crystal, space group, experiment, functional, incompressibility [GPa]
Al6SiTe3O20, Cmmm, -, DFT (r2SCAN), 234
Al4Sc, "Cmmm, No. 65", -, DFT (r2SCAN), 92
ZrHf2O3, "P-62m, No. 189", -, DFT (r2SCAN), 218
Si4As2O11, "P1, No. 1", -, DFT (r2SCAN), 22
HfTi3N5, Cmcm, -, DFT (r2SCAN), 268
Ba2Mg4Bi3Sb, P3m1, -, DFT (r2SCAN), 36
Mg2PdAgGeSb, R3m, -, r2SCAN+rVV10, 80
HgB2S2, "P-3m1, No. 164", -, r2SCAN+rVV10, 54
chalcopyrite CuBTe2, -, -, r2SCAN+rVV10, 79
GaLaTeO6, "P312, No. 149", -, DFT (r2SCAN), 146
YSb3Se6, "P21/c, No. 14", -, DFT (r2SCAN), 19
Be2Rh, "I4/mmm, No. 139", -, DFT (r2SCAN), 187
Fe5O6, P21/c, -, r2SCAN+U, 178
Ba2RuO5, I4mm, -, DFT (r2SCAN), 55
W2TeS3, "Pm, No. 6", -, r2SCAN+rVV10, 51
Bi2CdPt2Th, "I-42d, No. 122", -, r2SCAN+rVV10, 99
GeSi6Se12S2, "I-4, No. 82", -, DFT (r2SCAN), 6
V2HfHgO8, "P-1, No. 2", -, r2SCAN+U, 162
Si3C13, P2, -, r2SCAN+rVV10, 221
ZnGeO3 ilmenite, -, -, DFT (r2SCAN), 196
LaB6, "Pm-3m, No. 221", bulk modulus 173 GPa (CaB6 type), DFT (r2SCAN), 180
BaC, "C2/m, No. 12", -, DFT (r2SCAN), 17
Na3PO4, "I-42m, No. 121", -, DFT (r2SCAN), 59
Cd2SbAs, "P212121, No. 19", -, r2SCAN+rVV10, 54
CaO2, "Pa-3, No. 205", -, DFT (r2SCAN), 101
Sc3Ca4N5, "P-3m1, No. 164", -, DFT (r2SCAN), 71
Cu2CaNaSb2, "P4mm, No. 99", -, r2SCAN+rVV10, 52
CdTe2, Pbca, -, r2SCAN+rVV10, 44
AgCl, "P63/mmc, No. 194", AgCl (Fm-3m): bulk modulus 44.03 GPa, DFT (r2SCAN), 39
LaCuO3, P21/c, -, r2SCAN+U, 92
SnSrSe2, "R-3m, No. 166", -, DFT (r2SCAN), 48
Mg2Lu2LiAsS4, "C2/m, No. 12", -, DFT (r2SCAN), 68